{"compound": "cesium cadmium lead oxide Cs₂CdPbO₄", "space_group": "P2/m", "method": "PBEsol+D3(BJ)", "computed electronic band gap [eV]": 0.82}
{"compound": "intermetallic ScV₂", "space_group": "P6/mmm", "system": "+3% equibiaxial strain in (0001), other strain components zero", "method": "r2SCAN", "⟨dNN⟩ [Å]": 2.717, "shortest bond length from V to its first coordination sphere [Å]": 2.689, "longest V–neighbour distance in the first coordination sphere [Å]": 3.026}
{"compound": "Nb8Ni3Au", "space_group": "C2/m", "method": "PBEsol", "K0 [GPa]": 197}
{"compound": "intermetallic Ti₅W₄Al", "space_group": "P4/mmm", "method": "PBEsol", "atomic volume [Å³ per atom]": 15.6}
{"compound": "ordered Sr₀.₈Ca₀.₂O", "space_group": "I4/m", "method": "r2SCAN", "atomic volume [Å³ per atom]": 16.6}
{"compound": "C15 TaV₂", "method": "PBEsol", "computed electronic band gap [eV]": 0.00, "observed": "band gap = 0 eV (C-15, a metal, no gap)"}
{"compound": "C₁₀H₈Br₂F₂Sb₂Ni", "space_group": "P1̄", "method": "PBEsol+SOC", "electronic DOS in a window of about ±0.4 eV centered on the Fermi energy [states/eV per atom]": 0.184, "largest single-site spin moment (m_max) [μB]": 0.333, "maximum absolute site-resolved orbital moment m_orb [μB]": 0.039}
{"compound": "CaTiSiGeO₇", "space_group": "P1", "system": "in the CaZrSiGeO₇ lattice", "method": "DD-PBE0", "computed lowest direct bandgap [eV]": 5.178}
{"compound": "bismuth thallium fluoride BiTlF₆", "space_group": "Fm3̄m", "system": "+2.4% axial strain in the [001] direction", "method": "PBEsol", "harmonic mean of the directional hole effective masses [m₀]": 0.727, "total energy per atom referenced to zero strain [meV atom⁻¹]": 6.006, "uniaxial stress σ (positive in tension) [GPa]": 3.809}
{"compound": "intermetallic Mn₃FePd₄", "space_group": "P2/m", "system": "-1% equibiaxial strain in (001)", "method": "PBEsol+DMFT", "computed electronic band gap [eV]": 0.00}
{"compound": "TiVAs", "space_group": "P-62m", "method": "MACE-MPA-0 (machine-learned potential)", "formation energy per atom [eV per atom]": -0.72}
{"compound": "C₁₂H₈AgN₅O₃", "space_group": "C2", "system": "at 3 GPa", "method": "HISS+SOC", "computed lowest direct bandgap [eV]": 3.488}
{"compound": "intermetallic Ta₂MoCo₉", "space_group": "R3m", "method": "revTPSS", "computed electronic band gap [eV]": 0.00}
{"compound": "intermetallic Re₄Fe₂PtNi₃", "space_group": "P4mm", "system": "in the Mn₄Fe₂PtNi₃ lattice", "method": "r2SCAN", "magnetic moment [Bohr magnetons per atom]": 0.53}
{"compound": "intermetallic V₄W₄Sn", "space_group": "Imm2", "system": "at 8 GPa", "method": "r2SCAN", "length of lattice vector a [Å]": 3.111, "length of lattice vector b [Å]": 9.215, "cell parameter along the c axis [Å]": 9.300, "ρ [g/cm^3]": 13.18, "⟨dNN⟩ [Å]": 2.591, "shortest bond length from Sn to its first coordination sphere [Å]": 2.718}
{"compound": "MnPt2Co3", "space_group": "C2/m", "method": "r2SCAN", "atomic volume [Å³ per atom]": 13.3}
{"compound": "intermetallic AgNi₈In₃", "space_group": "R3m", "method": "PET-OMat-S (machine-learned potential)", "atomic volume [Å³ per atom]": 13.7}
{"compound": "tin phosphide Sn₃P₄", "space_group": "P4̄3m", "method": "PET-OMat-S (machine-learned potential)", "K0 [GPa]": 39}
{"compound": "zinc indium selenide (ZnIn₂Se₄)", "space_group": "R3m", "method": "rev-vdW-DF2", "formation energy per atom [eV per atom]": -0.50}
{"compound": "strontium tin iodide Sr₂SnI₆", "space_group": "R3̄m", "method": "rev-vdW-DF2", "me* [m₀]": 0.40}
{"compound": "Au7AgCuSn3", "space_group": "Imm2", "method": "optPBE-vdW", "electronic DOS in a window of about ±0.4 eV centered on the Fermi energy [states/eV per atom]": 0.311}
{"compound": "magnesium cadmium zinc telluride MgCd₂Zn₄Te₇", "space_group": "R3m", "system": "at 4 GPa", "method": "r2SCAN", "harmonic mean of the directional hole effective masses [m₀]": 0.334}
{"compound": "intermetallic HfCu₄Cd", "space_group": "F4̄3m", "method": "r²SCAN-L", "electronic DOS in a window of about ±0.2 eV centered on the Fermi energy [states/eV per atom]": 0.166}
{"compound": "intermetallic FeCu₂Au", "space_group": "R3̄m", "method": "PBEsol", "magnetic moment [Bohr magnetons per atom]": 0.67}